β-Ga2O3 [C2/m], substitutional Bi impurity at the Ga site (BiGa), 4i Wyckoff site, 6 O neighbours, mean distance 2.00 Å, chemical potentials set to the elemental phases
functional: r2SCAN with HSE06 band edges
remark: not checked against measurements
formation energy for EF in the middle of the band gap: 3.75 eV
equilibrium charge state for a mid-gap Fermi level: 1 e

monoclinic HfO2 [P21/c], interstitial Hf, charge +3, spin 1/2, about C1 symmetry, nucleus: Hf with 7 O at 2.00 to 2.33 Å and 1 Hf at 2.56 Å, 2.56 Å from the atom with the most spin
functional: PBEsol on HSE06 geometries
N↑ − N↓ in the atom's Voronoi cell: 0.272 electrons

otherwise H-covered Si(001)-2×1, band of the bend of GeH bonded to Ge and two Si (2 modes per cell) at the reacting site after the step GeH4(g) → GeH3* + H* (at the two atoms of one dimer (bare Ge and bare Ge)), 2.4 nm² cell
functional: PBEsol
remark: not checked against measurements; the product may have lower forms
per-cell infrared absorption intensity for light polarized normal to the surface: 0.4 km/mol

freestanding (101)-oriented tetragonal Hf0.5Zr0.5O2 (P42/nmc) thin film with a thickness of 6 cation layers, indexed on a 3.6 × 3.6 × 5.2 Å cell, Hf and Zr in alternate planes, bare, doped with 2 Gd for Hf and 1 O vacancy per 45 Å² cell, dopants in the outermost cation layer
functional: r2SCAN+rVV10
remark: not checked against measurements; the doped film is only metastable
mean effective coordination number (ECoN) of Gd: 6.6
avg. bond length (Gd): 2.355 Å
mean QTAIM charge of Gd: 2.14 e
shortest interatomic distance d(Gd–Gd): 3.53 Å
d_min(Gd–V_O): 4.06 Å
mean change of the bond vectors well away from the dopants: 0.02 Å

In-Ga-Zn oxide (amorphous, 1:2:1 metal atomic ratio), O atom (bonded to 1 In, 1 Ga and 1 Zn; 2.41 Å from the defect) at an O vacancy holding two H (charge +2; as one H on metal and a hydroxyl; the missing O was bonded to 2 In, 1 Ga and 1 Zn; nearest metals Zn at 2.0 Å, Ga at 2.1 Å, In at 2.5 Å, In at 2.9 Å and Ga at 3.2 Å)
functional: LAK on r2SCAN geometries
remark: such values missed their lab check; a learned potential made the glass
¹⁷O C_Q: 5.22 MHz

Pt_Si defect 4.9 Å beneath the Ni/Si-terminated (111) surface of NiSi, unit cell with b < a < c
functional: rev-vdW-DF2
remark: this method missed its lab check on pure metals
reaction energy ΔE for host + Pt(s) → Pt-substituted host + Si(s): 1.40 eV

TaSi2 [P6222], Pt migration by the interstitial mechanism
functional: PBEsol on r2SCAN geometries
remark: not checked against measurements
energy barrier for migration parallel to [100]: 1.67 eV
activation energy for migration in three dimensions: 1.99 eV
dissolution energy of Pt at the rate-limiting saddle point (reference: bulk platinum): 4.45 eV

the reaction Ta(C2H4)Br4* → TaBr4* + C2H4* on Al-terminated Al3Ta(110)
functional: rev-vdW-DF2
remark: this method missed its lab check
intrinsic activation energy of the surface step, from the adsorbed reactant: 0.66 eV